| Formula | System | Functional | Remark | Result |
|---|---|---|---|---|
| aminated monoclinic HfO2(001), with 3.8 bridging NH2 and 3.8 bridging OH per nm² | reaction O-H* + Ru(tmm)(CO)3 → O-Ru(CO)3(tmm·H)* (Ru(tmm)(CO)3 = tricarbonyl(trimethylenemethane)ruthenium), 1.06 nm² cell | ωB97M-V//r2SCAN+rVV10 | r2SCAN+rVV10 missed its lab check on barriers; a lower path may exist; crowded by its periodic images; the slab has a lower form | TS energy relative to separated reactants 2.04 eV |
| bare W(110) slab | reaction Hf(OtBu)4 → C16H35HfO4* + H* (by C-H scission; Hf(OtBu)4 = tetrakis(tert-butoxo)hafnium) at a full inhibitor layer of butanethiol (bound by BuSH → C4H9S* + ½ H2; 6.1 per nm²), surface cell area 1.48 nm² | r2SCAN+rVV10 | not checked against measurements; from a constrained structure, not a true saddle | TS energy relative to separated reactants 5.78 eV; energy barrier with respect to the adsorbed state 6.39 eV; shift of the transition-state energy by the inhibitor, inhibited less uninhibited surface, each at its best site 8.69 eV |